BiAg2SbSe4 (Imma) was studied in SG4 (remark: doubtful: it includes the strain energy of another functional's geometry), where its formation energy equals -0.20 eV/atom. Within HSE06, the Pt2Co (10-10) surface (P-62m) (12.6 Å slab) is found to have a calculated band gap of 0.00 eV. Within PBEsol, gallium incorporated on the germanium sublattice in TaYGe (P4/nmm) (1-in-8 replacement) is found to have a substitution energy of 0.84 eV. Within r²SCAN, barium incorporated on the scandium sublattice (8-fold site) in Sc5Si3 (P6_3/mcm) (1-in-20 replacement) is found to have a substitution energy of 3.40 eV.